ordered Hf1.5Zr0.5P2O (space group Amm2, No. 38); r2SCAN; E_f -1.73 eV/atom